Task: estimate the evGW@r²SCAN result for MgZn7S7Te in P1.
Answer: calculated maximum gap around the Fermi energy 2.729 eV and calculated occupied-unoccupied gap 2.729 eV

Task: estimate the HSE result for the neutral point defect V_S in CdHgSSe in Pmn21 (32 atoms per supercell).
Answer: calculated maximum gap around the Fermi energy 1.557 eV and calculated occupied-unoccupied gap 1.557 eV

Task: estimate the HSE result for a neutral Cu vacancy in BaCuPS4 in I-4 (28-atom cell).
Answer: calculated maximum gap around the Fermi energy 3.206 eV and calculated occupied-unoccupied gap 0.000 eV

Q: What does DD-PBE0 give for the point defect In_Tl in MgTl2ZnF6 in P4/mmm (doped with 12.5% indium)?
A: The calculated maximum gap around the Fermi energy is 5.127 eV and the calculated occupied-unoccupied gap is 5.127 eV.